First-principles data

r2SCAN+rVV10 predicts that C20H25NO4 (space group P1) has a hole mass (along b) of 0.77 m_e and a hole mass (at 2° from a) of 12 m_e.

r2SCAN+rVV10 predicts that Rb2CeSc2S6 (rubidium cerium scandium sulfide) (space group C2/m) has a hole mass (along a) of 0.77 m_e and a hole mass (along b) of 1.1 m_e.

r2SCAN+rVV10 gives AgBiSnS4 (silver bismuth tin sulfide) (space group Imma) a hole mass (along c) of 0.68 m_e, a hole mass (along b) of 2.1 m_e and a hole mass (along a) of 4.2 m_e.

r2SCAN+rVV10 predicts that C8H14INO2Si (space group P21) has a hole mass (along b) of 1.4 m_e.

r2SCAN meta-GGA gives Cs2BaP2O7 (space group P21/c) a hole mass (along b) of 11 m_e, a hole mass (at 7° from the normal to the bc plane) of 11 m_e and a hole mass (at 7° from c) of 21 m_e.

r2SCAN meta-GGA gives KTlSc2S4 (potassium thallium scandium sulfide) (space group P-6m2) a hole mass (in the ab plane) of 2.1 m_e and a hole mass (along c) of 0.37 m_e.

r2SCAN+U predicts that CoPtF6 (space group R-3) has a hole mass (in the ab plane) of 12 m_e and a hole mass (along c) of 7.5 m_e.

r2SCAN+rVV10 predicts that RbK2CaI5 (rubidium potassium calcium iodide) (space group Immm) has a hole mass (along b) of 0.48 m_e and a hole mass (along c) of 13 m_e.

r2SCAN meta-GGA predicts that GeO2 (space group C2221) has a hole mass (along c) of 1.8 m_e and a hole mass (along a) of 14 m_e.

r2SCAN meta-GGA predicts that BaLuCuS3 (space group Cmcm) has a hole mass (along a) of 0.50 m_e, a hole mass (along c) of 1.4 m_e and a hole mass (along b) of 2.3 m_e.

r2SCAN+rVV10 gives NaLaSe4 (sodium lanthanum selenide) (space group P4/nbm) a hole mass (in the ab plane) of 0.37 m_e and a hole mass (along c) of 7.4 m_e.

r2SCAN meta-GGA predicts that orthorhombic perovskite PrInO3 has a hole mass (along a) of 0.73 m_e, a hole mass (along c) of 1.4 m_e and a hole mass (along b) of 4.1 m_e.

r2SCAN+rVV10 predicts that Na2PSe2S (space group C2/m) has a hole mass (along b) of 0.77 m_e, a hole mass (at 4° from [101]) of 1.4 m_e and a hole mass (at 3° from [10−1]) of 6.5 m_e.

r2SCAN+U predicts that Ca4MnFe3Si10O30 (space group P1) has a hole mass (at 8° from the normal to the bc plane) of 8.4 m_e and a hole mass (at 7° from b) of 16 m_e.

r2SCAN+rVV10 gives Cs2TlCl3 (cesium thallium chloride) (space group R-3c) a hole mass (in the ab plane) of 0.93 m_e and a hole mass (along c) of 0.64 m_e.

r2SCAN+rVV10 gives Na2GeAs2 (space group Ibam) a hole mass (along c) of 1.1 m_e, a hole mass (along a) of 1.2 m_e and a hole mass (along b) of 4.2 m_e.

r2SCAN+rVV10 predicts that K2WSe4 (potassium tungsten selenide) (space group Pnma) has a hole mass (along b) of 0.51 m_e, a hole mass (along c) of 2.4 m_e and a hole mass (along a) of 2.7 m_e.

r2SCAN+rVV10 predicts that C11H10AuCl4N (space group P-1) has a hole mass (at 12° from [01−1]) of 16 m_e and a hole mass (at 25° from the normal to the ac plane) of 45 m_e.

r2SCAN meta-GGA gives forsterite (Mg2SiO4) (space group Pnma) a hole mass (along a) of 1.7 m_e, a hole mass (along b) of 2.1 m_e and a hole mass (along c) of 6.1 m_e.

r2SCAN meta-GGA gives CaSbO2Br (space group P21/m) a hole mass (at 11° from [10−1]) of 0.77 m_e, a hole mass (along b) of 1.2 m_e and a hole mass (at 19° from [101]) of 1.6 m_e.

r2SCAN meta-GGA gives YBi2O4Cl (space group P4/mmm) a hole mass (in the ab plane) of 0.95 m_e and a hole mass (along c) of 1.4 m_e.

r2SCAN+rVV10 predicts that Sb2Se2S (space group R-3m) has a hole mass (in the ab plane) of 0.23 m_e and a hole mass (along c) of 0.14 m_e.

r2SCAN meta-GGA predicts that triclinic Ag2Mo2O7 has a hole mass (at 36° from a) of 2.0 m_e, a hole mass (at 35° from the normal to the ab plane) of 4.1 m_e and a hole mass (at 18° from b) of 7.4 m_e.

r2SCAN meta-GGA predicts that Sr2YbNbO6 (strontium ytterbium niobium oxide) (space group P21/c) has a hole mass (along b) of 7.1 m_e and a hole mass (at 7° from the normal to the ab plane) of 45 m_e.